DFT results

| Crystal | System | Theory | Remark | Transition-state energy (relative to the separated reactants) [eV] | Activation barrier (from the adsorbed state) [eV] | Shift of the transition-state energy by the inhibitor (inhibited less uninhibited surface, each at its best site) [eV] |
|---|---|---|---|---|---|---|
| amorphous SiO2 with 4.1 OH per nm² | reaction O-H* + Ru(EtCp)(NC4H4) → O-Ru(EtCp)* + pyrrole (Ru(EtCp)(NC4H4) = (ethylcyclopentadienyl)(pyrrolyl)ruthenium) at a full inhibitor layer of acetic acid (bound by AcOH + OH* → C2H3O2* + H2O; 3.4 per nm²), 1.45 nm² cell | HSE06-D3(BJ)//r2SCAN+rVV10 | not checked against measurements; from a constrained structure, not a true saddle; one patch of a glass that a learned potential made; the slab has a lower form | 1.87 | 2.63 | 2.27 |